Computed values

DFT-r2SCAN gives LiOsPt (No. 156) an enthalpy of formation of -0.3 eV/atom.
DFT-r2SCAN gives SnSbAs (No. 129) an enthalpy of formation of 0.0 eV/atom.
DFT-r2SCAN predicts that SnSi2O6 (C2/c) has an enthalpy of formation of -2.6 eV/atom.
r2SCAN+rVV10 gives BaAlON (No. 61) an enthalpy of formation of -2.1 eV/atom.
As measured, Gd2O3 (Ia-3) has a formation enthalpy of -1819.6 kJ/mol (298.15 K). DFT-r2SCAN predicts that Gd2O3 (Ia-3) has an enthalpy of formation of -3.7 eV/atom.
DFT-r2SCAN predicts that Mg2ZrH6 (No. 164) (spin-unpolarized) has an enthalpy of formation of -0.3 eV/atom.
DFT-r2SCAN predicts that ordered CaMg0.5Zn0.5 (No. 225) has an enthalpy of formation of -0.1 eV/atom.
DFT-r2SCAN predicts that Ta3O5F4 (No. 4) has an enthalpy of formation of -3.3 eV/atom.